DFT (r2SCAN) run on Li2MgTi3Sb2Te3 [P6_3mc] finished: mean atomic volume = 23.3 Å3/atom
r²SCAN+rVV10 run on Ti2Ni3Bi3 [P-31m] finished: calculated energy gap = 0.00 eV
DFT (r2SCAN) run on rock-salt SrSe [Fm-3m] finished: density = 4.48 g/cc, E_coh = 4.54 eV/atom [measured: density 4.53 g/cm³ (rock-salt, calculated density), cohesive energy 776 kJ/mol (heats of formation)]
DFT (r2SCAN) run on Nb3C [P6_322] finished: mean atomic volume = 15.4 Å3/atom
r²SCAN+rVV10 run on Re2RuZn2P3 [Pm] finished: mean atomic volume = 14.4 Å3/atom
DFT (r2SCAN) run on B5C36N5 [P3m1] finished: total magnetic moment per atom = 0.00 μB/atom
DFT (r2SCAN) run on lead dibromide (PbBr2) [Fm-3m], (210) slab finished: surface energy σ = 0.16 J m-2
hybrid DFT (HSE06) run on TlZn2AuO4 [R-3m] finished: calculated energy gap = 0.50 eV
DFT (r2SCAN) run on MgSi5 [P31m] finished: mean atomic volume = 19.9 Å3/atom
r²SCAN+U run on Fe3GaRh2O9 [R-3c] finished: energy gain of the lowest magnetic state found (collinear or noncollinear) over the trial's own order = 20.8 meV per magnetic atom, non-collinear energy gain ΔE at fixed cell and atomic positions = 23.8 meV per magnetic atom, angle between the nearest non-collinear spins = 120 degrees, noncollinear stabilization energy relative to the most stable collinear configuration = 20.8 meV per magnetic atom, E(lowest coplanar or collinear) − E(noncoplanar) = 0.0 meV per magnetic atom, stabilization energy of the lowest collinear or noncollinear state relative to the ferromagnet = 295 meV per magnetic atom
AMSET (on r²SCAN's bands) run on Ba2AsI [R-3m], light: lamp, lifetime: 1, gap: HSE06, bands: semilocal finished: electron mobility in the cell = 19.2 cm²/Vs, μh in the photovoltaic cell = 1.3 cm²/Vs
DFT (r2SCAN) run on La3Sn [Pnma], non-spin-polarized finished: density = 6.25 g/cc, E_coh = 4.26 eV/atom, Fermi-level density of states = 1.172 per eV per atom